Calculated properties

r²SCAN+rVV10 with HSE06 band edges gives the cubic CdF2(111)/hexagonal Si3N4(0001) heterointerface a VBO (CdF2 relative to Si3N4) of -3.71 eV and a CBO (CdF2 relative to Si3N4) of -4.28 eV.

r²SCAN+rVV10 predicts that P3221 SiO2(10-10) on R-3 MgPSe3(0001) has a minimum distance across the interface d_min of 1.60 Å.

r²SCAN+rVV10 predicts that a cubic FeCo(110)/cubic NaCl(110) stack, fit 2 has a minimum distance across the interface d_min of 2.86 Å and a potential step due to the interface dipole of 1.91 eV.

DFT (r2SCAN) predicts that ZrWRe (space group #74) has a G-modulus of 80 GPa and a tensile modulus of 217 GPa.

r²SCAN+rVV10 with HSE06 band edges predicts that the trigonal BeF2(10-10)/cubic HfO2(110) heterointerface has a VBO (BeF2 relative to HfO2) of -3.62 eV and a CBO (BeF2 relative to HfO2) of 2.01 eV.

r²SCAN+rVV10 predicts that P212121 GeF2(101) on R-3c Al2O3(01-12) has an interface separation energy of 1.45 J/m², a minimum distance across the interface d_min of 1.76 Å and a potential step due to the interface dipole of -0.600 eV.

r²SCAN+rVV10 gives a hexagonal CdSe(10-10)/tetragonal BaS3(100) stack an interface separation energy of 0.937 J/m², a minimum distance across the interface d_min of 2.56 Å and a potential step due to the interface dipole of 0.390 eV.

r²SCAN+rVV10 predicts that a rock-salt MgO(100)/orthorhombic Rh2S3(100) stack has an interface separation energy of 0.642 J/m², a minimum distance across the interface d_min of 2.60 Å and a potential step due to the interface dipole of -1.17 eV.